Formula & Symmetry & System & Functional & Remark & Result \\
\hline
AlAs & - & Va$_\text{Al}$-H$_\text{i}$, charge -2, C3v symmetry, local vibrational mode: the highest of 2, mainly a stretch of As-H & r2SCAN & - & harmonic wavenumber 2171 cm-1; harmonic wavenumber (64-site cell, one k-point) 2178 cm-1; harmonic wavenumber (D in place of the defect's H) 1545 cm-1 \\
gaseous GaEtCl2 & - & name: dichloro(ethyl)gallium & G0W0@ωB97X-D3(BJ)//ωB97X-D3(BJ) & not checked against measurements & binding energy of occupied level 2 (counted from the highest, with levels of like energy grouped) 11.5 eV; binding energy of occupied level 3 (counted from the highest, with levels of like energy grouped) 11.7 eV; binding energy of occupied level 4 (counted from the highest, with levels of like energy grouped) 12.3 eV; binding energy of occupied level 5 (counted from the highest, with levels of like energy grouped) 12.8 eV; binding energy of occupied level 6 (counted from the highest, with levels of like energy grouped) 13.3 eV; binding energy of occupied level 7 (counted from the highest, with levels of like energy grouped) 13.8 eV \\
h-BN & P63/mmc & B on N's site next to O on N's site, at the measured lattice, charge 0, spin 1/2, about C1 symmetry, nucleus: B with 3 B at 1.55 to 1.58 Å, part of the defect and with the most spin & r2SCAN on HSE06 geometries & in a test radical the isotropic part was over 25% off the all-electron value & isotropic ¹¹B hyperfine coupling a 47.7 MHz; axial ¹¹B hyperfine coupling b (A∥ = a + 2b) 25.2 MHz \\
the reaction (CH3)2NNH2* → N(CH3)2* + NH2* on Rh(111) precovered with 1.9 acac per nm² & - & 1.57 nm² cell, acac: acetylacetonate & optB88-vdW//rev-vdW-DF2 & the same calculation in rev-vdW-DF2 missed its lab check on clean surfaces' barriers; the clean surface's cell may differ in width & energy of the transition state less that on the clean surface, both relative to the gas 0.09 eV \\
hydroxylated α-cristobalite SiO$_{2}$(101) (single silanols, 4.9 OH/nm²) & - & band of the Si-O stretch of OH bonded to Ga and Si (one mode per cell) at the reacting site after the step O-H* + GaMe3 → O-GaMe2* + CH4, computational cell 1.6 nm² in area & r2SCAN+rVV10 & not checked against measurements; the product may have lower forms & infrared intensity (per cell, field normal to the surface) 46 km/mol \\
amorphous In-Ga mixed oxide with a molar In-to-Ga ratio of 1:5 & - & O atom (bonded to 1 In and 2 Ga; 2.96 Å from the defect) at interstitial H (charge -1; as H on metal; nearest metals Ga at 1.5 Å, Ga at 2.3 Å, Ga at 2.9 Å, Ga at 3.3 Å and In at 3.4 Å) & LAK on r2SCAN geometries & such values missed their lab check; a learned potential made the glass; usually not the lowest form at this charge & quadrupole coupling C_Q of ¹⁷O 5.87 MHz \\
the reaction SiH3Cl* → SiH2Cl* + H* on Si-terminated PtSi(011) (axes b < a < c) precovered with 3.8 CH2CHCH2 per nm² & - & 1.58 nm² cell & RPBE//rev-vdW-DF2 & it binds differently on the clean surface & energy of the transition state less that on the clean surface, both relative to the gas 0.47 eV \\
otherwise H-covered Si(001)-2×1, with its top layer of Ge & - & band of the rock of SiH2 bonded to two Ge (one mode per cell) at the reacting site before the step SiH2* → Si* + H2(g) (bridging the two atoms of one dimer (Ge and Ge)), 2.4 nm² cell & r2SCAN+rVV10 & not checked against measurements & infrared intensity (per cell, field normal to the surface) 0.0 km/mol \\
Rh6 cluster adsorbed on clean IrO$_{2}$(110) & - & prior to any reaction with the substrate & RPBE & the same calculation in r2SCAN+rVV10 missed its lab check; the program warned about an electronic state; the thin slab distorts & energy of the heaped or upright form less the flat-lying form -0.62 eV \\
F-43m CdTe host with lithium incorporated at 1.56% of the cadmium lattice positions (2.3×10²⁰ cm⁻³) & - & non-SOC calculation, ordered array of charge-neutral dopants, undoped r2SCAN+rVV10 cell parameters & r2SCAN & the same calculation in HSE06 missed its lab check & rise of the absorption edge (undoped host with as many holes in rigid bands) 0.161 eV; optical effective mass (undoped host with as many holes in rigid bands) 0.599 m_e; unscreened plasma energy (undoped host with as many holes in rigid bands) 0.721 eV \\
a-InGaZnO (In:Ga:Zn = 4:1:1) & - & O atom (bonded to 2 In and 1 Zn; 3.14 Å from the defect) at an O vacancy holding two H (charge 0; as two H on metals; the missing O was bonded to 3 In and 1 Zn; nearest metals In at 2.2 Å, Zn at 2.2 Å, In at 2.3 Å, In at 2.5 Å and Ga at 3.2 Å) & r2SCAN & such values missed their lab check; a learned potential made the glass & quadrupole coupling C_Q of ¹⁷O 5.44 MHz; field-gradient asymmetry η 0.57 \\
4H-SiC(0001) that is otherwise covered with H & - & reaction SiF4(g) → SiF3* + F* (dissociative adsorption) at two neighbouring top atoms (bare Si and bare Si), slab model with a 0.98 nm² lateral cell & rev-vdW-DF2//r2SCAN+rVV10 & not checked against measurements; its electronic state is in doubt & reaction energy (from the separated reactants to the product) -2.87 eV \\
amorphous Ga-Zn mixed oxide with a molar Ga-to-Zn ratio of 5:1 & - & Ga atom (neighbours O at 1.84, 1.85 and 1.86 Å; H at 1.58 Å; nearest metal Ga at 3.00 Å; 1.58 Å from the defect) at interstitial H (charge -1; as H on metal; nearest metals Ga at 1.6 Å, Zn at 1.9 Å, Ga at 3.0 Å, Ga at 3.2 Å and Ga at 3.2 Å) & LAK on r2SCAN geometries & such values missed their lab check; a learned potential made the glass; usually not the lowest form at this charge & quadrupole coupling C_Q of ⁷¹Ga -5.0 MHz; field-gradient asymmetry η 0.89 \\
a-InGaZnO (In:Ga:Zn = 1:4:1) & - & Ga atom (bonded to 5 O; 3.01 Å from the defect) at an O vacancy holding two H (charge 0; as two H on metals; the missing O was bonded to 3 Ga and 1 Zn; nearest metals Ga at 1.7 Å, Ga at 2.0 Å, Ga at 2.4 Å, Zn at 2.7 Å and Ga at 3.5 Å) & LAK on r2SCAN geometries & such values missed their lab check; a learned potential made the glass & quadrupole coupling C_Q of ⁷¹Ga 12.5 MHz \\
polar Pca2₁ phase of HfO$_{2}$ with 12.5 cat.% Ce & - & (111) film, -2% biaxial strain, Hf$_{28}$Ce$_{4}$O$_{64}$ SQS cell, homogeneous polarization switching via the tetragonal phase & PBEsol & not checked against measurements; the tetragonal structure is distorted & switching barrier 47.0 meV per formula unit; energy of the reversed state relative to the start, with the dopants left in place 11.1 meV per formula unit; spontaneous polarization (half the charge switched along c) 51.8 μC/cm² \\
AbC CaB-stacked ZrSSe on ZrS$_{2}$, with ZrSSe ordered S-Zr-Se from the bottom & - & stacking sequence read from the bottom up, capital letters denote anions, lattice-matched by strain & LDA & not checked against measurements & energy relative to AbC AbC stacking 67.74 meV per unit cell; interlayer spacing between the facing atomic planes 3.297 Å; electrostatic potential step (vacuum above minus below) -45.7 mV \\
rock-salt NZr & - & Cd$_\text{Zr}$ defect & RPBE & not checked against measurements & relaxation volume 3.2 Å³; slope of the formation energy with tensile biaxial strain in the (001) plane -73 meV/%; slope of the formation energy with tensile strain under uniaxial stress along [100] -30 meV/% \\
gaseous C5Me5H & - & name: pentamethylcyclopentadiene & CCSD(T)//ωB97X-D3(BJ) & - & vertical ionization energy 7.53 eV; adiabatic ionization energy 7.29 eV \\
fluorinated monoclinic HfO$_{2}$(001) with 7.6 × 10¹⁴ bridging F atoms/cm² & - & F atom (bonded to Hf of the surface) of reacted hexafluorobutadiene (split into C4F5 (on Hf and O) and F (on Hf)), θ = 0.95 nm⁻² & r2SCAN on r2SCAN+rVV10 geometries & one of several forms of this termination; the surface is metastable, as it has a lower form; other products may be lower & Bader charge of F (ground state) -0.68 e; Bader charge of F (with the core hole, counting its charge) 0.04 e; adsorbate's gain of Bader electrons with the core hole (which overstates the charge transfer) 0.22 \\
one Se atom on free-standing graphene with a trivacancy & - & at the transition state for passing through & HSE06-D3(BJ) on r2SCAN+rVV10 geometries & bonds of the sheet break open & net spin moment 2 μB \\
clean NiSi(010) (Pnma setting, b the shortest axis) & - & surface Ni atom (bonded to H and 5 Si, and to Si of the adsorbate; 0.2 Å above the adsorbate-free surface's top heavy atom) beside intact adsorbed SiH2(NEt2)2, θ = 0.44 nm⁻² & r2SCAN ΔSCF on r2SCAN+rVV10 geometries & its lab check passed, but had no case like this; the thin slab distorts; the surface is metastable, as it has a lower form; its calibration, in a metal, may not carry over & core-level Ni 2p3/2 binding energy (from the Fermi level, calibrated to one measured line) 853.20 eV \\
AlN & - & Cd$_\text{Al}$ defect, charge +1, spin 1, about C1 symmetry, nucleus: N with 3 Al at 1.85 to 1.90 Å and 1 Cd at 2.11 Å, 3.47 Å from the atom with the most spin & HSE06 & - & net p spin on the atom (in its PAW sphere) 0.212 electrons \\
the aqueous cleavage of the Si-N bond of Si(NH2)2(OH)-NHSiH3 (a cluster model of silicon nitride) by H3PO4 & - & 4 further explicit waters, etchant at 1 mol/L, associative path & LC-ωPBE-D3(BJ)/SMD//B3LYP-D4 & this method missed its lab check; probably overstates the barrier, as another protonated group would leave first; ωB97M-V's Si-N barriers are far below those from measured etch rates & Gibbs energy barrier at 25 °C (largest rise from the reactants or any minimum reached first) 31.0 kJ/mol; log10 of the Eyring rate per bond in s⁻¹ (25 °C, 1 mol/L of etchant) 7.4 \\
CuAu-I ordered As$_{2}$GaIn & - & Ir$_\text{Ga}$ defect, chemically ordered alloy, most stable configuration at every charge state & HSE06 & not checked against measurements & relaxation volume (charge +1, Fermi level at the valence band top) -2.7 Å³; relaxation volume (charge +1, Fermi level at the conduction band bottom) 14.0 Å³; slope of the formation energy with tensile biaxial strain in the (001) plane (charge +1, Fermi level at the valence band top) -51 meV/%; slope of the formation energy with tensile strain under uniaxial stress along [100] of the tetragonal cell (charge +1, Fermi level at the valence band top, minimum over orientations) -55 meV/%; slope of the formation energy with tensile strain under uniaxial stress along [100] of the tetragonal cell (charge +1, Fermi level at the valence band top, maximum over orientations) 6 meV/% \\
a-InGaZnO (In:Ga:Zn = 3:2:1) & - & mean spectrum of 8 random O atoms, pristine, quenched model 4, 1 eV broadening, energies calibrated against the measured ZnO peak & r2SCAN with half a core hole & not checked against measurements; a learned potential made the glass & peak cross-section of the O K-edge absorption (1st of 2 peaks) 0.92 Mb; peak cross-section of the O K-edge absorption (2nd of 2 peaks) 0.97 Mb \\
amorphous In-Zn mixed oxide with a molar In-to-Zn ratio of 2:1 & - & In atom (bonded to 4 O; to 5 O without the defect; 2.24 Å from the defect) at an O vacancy (charge 0; the missing O was bonded to 3 In and 1 Zn; nearest metals In at 1.2 Å, In at 2.2 Å, In at 2.4 Å, Zn at 2.6 Å and In at 3.6 Å) & HSE06 on r2SCAN geometries & such values missed their lab check, which had only other elements; a learned potential made the glass; it may ionize in a larger cell & quadrupole coupling C_Q of ¹¹⁵In -195 MHz \\
bare Pt(111) & - & Cl atom (in Cl3W; bonded to W; one of 3 alike) of the adsorbed product of the step WCl4* → WCl3* + Cl* (earlier: WCl5 dissociates at its bond to Cl), coverage 0.94 per nm² & RPBE ΔSCF on r2SCAN+rVV10 geometries & its lab check passed, but had no case like this; the program warned about the relaxation's electronic state; the product may have lower forms & core-level Cl 2p3/2 binding energy (from the Fermi level, calibrated to one measured line) 198.31 eV \\
adsorbed HCO on Ru(10$\bar{1}$5) bearing 2.2 preadsorbed trimethylenemethane (tmm) units per nm² & - & 1.35 nm² cell, tmm: trimethylenemethane & rev-vdW-DF2 & the layer has a lower arrangement that the search missed; the search may have missed a lower arrangement of the layer & net Bader charge on the adsorbate -0.79 e; work function change on adsorption 0.04 eV; highest harmonic wavenumber of the adsorbate 2871 cm-1 \\
polar orthorhombic Hf$_{0.5}$Zr$_{0.5}$O$_{2}$(111) thin film (space group Pca2_1) with iridium (111) top and bottom electrodes shorted together & - & 6 cation planes thick, ordered alloy, fcc Ir strained to fit the film, abrupt single-domain model, polarization counted from cubic fluorite, with 1/2 O added and 1/2 H added for each outermost cation at its top interface & LDA on r2SCAN+rVV10 geometries & not checked against measurements; such voltages were far off in lab checks, mostly with the wrong sign & built-in voltage (top electron barrier minus bottom, at zero displacement field) 0.38 V \\
Cl on the Al site at the Σ3 (112)[1$\bar{1}$0] symmetric tilt GB in L1_2 Al$_{3}$Sc & - & solute coverage 0.61 atoms/nm² & r2SCAN & - & shortest Cl-Sc distance 2.65 Å; shortest Cl-Al distance 2.78 Å; Bader charge of the Cl solute -0.94 e; expansion normal to the boundary, relative to the clean one 0.05 Å \\
freestanding ZrO$_{2}$ membrane with (011) faces and 8 cation layers, derived from the polar oIII polymorph (Pca2_1) & - & polar axis: c, adsorbed H$_{2}$O: 4 per face, cell area: 38 Å² & r2SCAN+rVV10 & not checked against measurements; the bare film is only metastable; some molecules are loosely bound and turn easily; sensitive to the arrangement of H & change in ionisation energy from the bare film (from the bulk band edge, mean of both faces) 0.10 eV \\
short-circuited V/KNbO$_{3}$/V heterostructure (tetragonal P4mm film, all layers (001)-oriented) & - & 17 cation planes thick, ending in KO, bcc V strained to fit the film, started as one domain, polarity named as it started & RPBE on r2SCAN+rVV10 geometries & not checked against measurements; the electrode is strained by up to 5.8%; the film split into two opposed domains, so its polarization and field are only means; sensitive to the k-mesh; carriers spilled into the film in r2SCAN+rVV10, so barriers and fields reflect a pinned band edge, not the interface; rough, as the potential in the film isn't linear & out-of-plane electric field in the film (negative if it opposes the polarization) 0.0 MV/cm \\